First-principles data

Calculations on the Mg₂NiRhSb₂(0 1 0) surface (space group No. 72) (6.2 Å film) with DFT-r2SCAN yield a work function Φ of 3.98 eV.
Calculations on the In₃Mg₂Pd₂(1 0 0) surface (space group No. 12) (4.6 Å film) with optB88-vdW yield a work function Φ of 3.70 eV.
Calculations on the AgAu₂BaGa(1 0 0) surface (space group No. 119) (4.4 Å film) with DFT-r2SCAN yield a work function Φ of 2.90 eV.
Calculations on the (100) surface of BaPt2Zn2 (space group I4/mmm) (4.3 Å film) with HSE12s yield a work function Φ of 3.44 eV.
With r2SCAN+D4, we obtain for the Bi₃InTe₄(1 0 0) surface (space group No. 139) (9.6 Å film) a work function Φ of 4.19 eV.
With DFT-PBEsol, we obtain for the Ni₄Pt₇(1 0 0) surface (space group No. 2) (13.6 Å film) a work function Φ of 5.39 eV.
Calculations on the Ge₃Y₂(0 0 1) surface (space group No. 71) (12.5 Å film) with DFT-r2SCAN yield a work function Φ of 2.17 eV.
Calculations on the (001) surface of TaNb4 (space group I4/m) (4.9 Å film) with DFT-HSE06 yield a work function Φ of 3.67 eV.
With HSE03, we obtain for the Al₂Sc₃Zn₄(0 0 1) surface (space group No. 12) (14.5 Å film) a work function Φ of 3.75 eV.
With HSE12, we obtain for the (10-10) surface of ScZr8 (space group P6/mmm) (7.4 Å film) a work function Φ of 4.26 eV.
Calculations on the (100) surface of TiFePt2 (space group I4/mmm) (5.8 Å film) with DFT-r2SCAN (remark: doubtful) yield a work function Φ of 4.56 eV.
With vdW-DF2, we obtain for the Ag₃Ca₂Mg(10-10) surface (space group No. 164) (8.7 Å film) a work function Φ of 2.85 eV.
Calculations on the (11-20) surface of Sr6Rh2Ag (space group P-31m) (14.7 Å film) with DFT-HSE06 yield a work function Φ of 2.41 eV.
Calculations on the Co₃FeNi₈(10-10) surface (space group No. 162) (11.0 Å film) with DFT (LDA) yield a work function Φ of 4.34 eV.
Calculations on a (001) film of YZn3 (about 10 Å thick, with Hg for the outermost Zn) with TM yield a work function Φ of 3.64 eV.
Calculations on the C₆Hf₅Sc(0 1 0) surface (space group No. 12) (14.7 Å film) with optB88-vdW yield a work function Φ of 3.71 eV.
With DFT-r2SCAN, we obtain for a (100) film of TiMo2Al2 (about 10 Å thick (on the ordered crystal's own axes), with Co for the outermost Al) (remark: doubtful) a work function Φ of 4.20 eV.
With DFT (LDA), we obtain for the Mg₃Sc₃Y(0001) surface (space group No. 176) (10.5 Å film) a work function Φ of 3.83 eV.
Calculations on the (110) surface of Pd4AgO8 (space group C2/m) (15.6 Å film) with HSE12s yield a work function Φ of 7.37 eV.
Calculations on the (100) surface of TiNbO4 (space group Pmma) (3.9 Å film) with r2SCAN+D3(BJ) yield a work function Φ of 3.75 eV.
Calculations on the TaTiW₄(1 0 0) surface (space group No. 65) (6.7 Å film) with DFT-r2SCAN yield a work function Φ of 4.80 eV.
Calculations on the (100) surface of Ta3Mo (space group P21/m) (10.6 Å film) with DFT-r2SCAN yield a work function Φ of 3.90 eV.
With DFT-PBEsol, we obtain for the (110) surface of SrCa2Au3 (space group P4/mmm) (5.1 Å film) a work function Φ of 2.54 eV.
Calculations on the (100) surface of Pu2Pd2In (space group P4/mbm) (11.1 Å film) with DFT-PBEsol (remark: not the ground state) yield a work function Φ of 3.13 eV.